m-hafnium(IV) oxide, C_O-Mg_Hf complex, in its lowest form at each charge | r²SCAN (remark: not checked against measurements) | charge-state +1 relaxation volume, Fermi level pinned to the valence band edge -0.8 Å³ | Ω_rel for q = +1 with E_F at the conduction-band minimum 0.0 Å³
NbAs (I41md), free-standing 1.77 nm thick (001) film, 12 atomic layers, unlike faces with the top one Nb-terminated, with 8.3 F atoms/nm² adsorbed in an ordered layer on the top face, 300 K, current along the less conductive in-plane <100> axis, by projection on atomic spheres | r²SCAN | layer-resolved ballistic conductance fraction (layer 12 from the top, As plane) 14.5 %